m-HfO2, Na_Hf by r2SCAN (remark: this charge state isn't settled) -> net atomic charge of Na from Bader analysis, defect charge state +1 0.86 e, net atomic charge of Na from Bader analysis, defect charge state -1 0.87 e, net atomic charge of Na from Bader analysis, defect charge state -3 0.87 e
reaction AlH2(Me-amd)* → AlH2* + Me-amd* on Al-terminated RuAl(100), Me-amd: N,N'-dimethylacetamidinate by r²SCAN+rVV10//rev-vdW-DF2 (remark: the same calculation in rev-vdW-DF2 missed its lab check; the saddle is mainly another motion than the bond's breaking) -> forward activation barrier from the adsorbed reactant 0.66 eV, ETS relative to the gas-phase reactant -2.07 eV
ring species CCCHCHCHCH adsorbed on TiSi(210) with Si as the outermost layer (b axis shortest, a axis longest) by r²SCAN+rVV10//rev-vdW-DF2 (remark: the same calculation in rev-vdW-DF2 missed its lab check) -> reaction energy of formation from gaseous CH4 and gaseous H2 7.68 eV
neutral Co atom interacting with a neutral Nb atom in vacuum, lowest electronic state found, the interaction energy over the bare nuclei's repulsion by scalar-relativistic r²SCAN (remark: not checked against measurements; r2SCAN's free Co atom has a configuration that isn't the lowest in CCSD(T)) -> Coulomb screening factor for atoms 1.5 Å apart 0.000309, Coulomb screening factor for atoms 1.6 Å apart 4.34e-05, Coulomb screening factor for atoms 1.8 Å apart -0.000196, Coulomb screening factor for atoms 2 Å apart -0.000288
asymmetric Σ75 grain boundary (3 -4 0)/(2 -11 10) (52.2°) of Cu (fcc) with O at the interface, lowest arrangement found, 8.34 solute atoms per nm² by PBEsol + Landauer transport (remark: the same calculation in r2SCAN missed its lab check on pure metals' clean boundaries; a lower structure may exist) -> segregation-induced change in GB specific resistance 1.442 fΩ m², resistance-area product 1.64 fΩ m², 1 − T̄ (T̄ = mean electron transmission probability) 65.7 %, Landauer–Büttiker conductance per unit area 0.4013 ×10¹⁵ S/m²
amorphous phase of In-Ga-Zn-O with 1:3:6 cation stoichiometry, O atom (bonded to 1 Ga and 3 Zn at 1.84 to 2.04 Å), defect-free, quenched sample 1 by HSE06 on r²SCAN geometries (remark: such values missed their lab check; a learned potential made the glass) -> NQCC C_Q for ¹⁷O -2.42 MHz
OH-terminated amorphous Al2O3 (7.2 OH nm⁻²), reaction AlMe3 → AlMe2* + Me* (AlMe3 = trimethylaluminium), 1.11 nm² cell by HSE06-D3(BJ)//r²SCAN+rVV10 (remark: r2SCAN+rVV10 missed its lab check on barriers; one patch of a glass that a learned potential made; other bonds change too; the slab has a lower form) -> ΔETS (vs. separated reactants) -1.32 eV
monoclinic ZrO2 of space group P21/c with a cation-site Ce fraction of 12.5%, dopants filling adjacent cation planes in sequence normal to the polar phase's b axis, stress-free, Zr28Ce4O64 cell by LDA (remark: not checked against measurements) -> total energy relative to the ferroelectric orthorhombic phase (Pca21) -9.5 meV per formula unit
monoclinic ZrO2 (P21/c), Si on Zr's site next to interstitial H, charge +1, C1 symmetry, local vibrational mode: the 3rd highest of 6, mainly a stretch of O-Si by r2SCAN (remark: its lab check passed, but had no case like this) -> isotopic shift Δν in the harmonic approximation (³⁰Si relative to ²⁸Si at the Si atom of the defect) -10.7 cm-1, harmonic wavenumber shift Δν for ¹⁸O-for-¹⁶O substitution at one oxygen atom 1.62 Å from the defect's silicon -22.3 cm-1
B2 IrGa, r2SCAN structure by LAK + Boltzmann transport with a constant relaxation time (remark: the same calculation in r2SCAN missed its lab check on Hall coefficients for a constant mean free path; the mean Hall coefficient's sign depends on the scattering that is assumed) -> weak-field ordinary Hall coefficient at 295 K 1.64 ×10⁻¹⁰ m³/C
CH2CH(ads) → CH2C(ads) + H(ads) on the Ni(111) surface by rev-vdW-DF2 (remark: not checked against measurements) -> energy change of the surface reaction, each species adsorbed on its own -0.34 eV
Si-I, (V_Si + Ga_Si) complex, charge 0, spin 1/2, about Cs symmetry, nucleus: Si with 4 Si at 2.36 Å, 3.83 Å from the atom with the most spin by r²SCAN on HSE06 geometries -> Voronoi atomic spin population ρ 0.033 electrons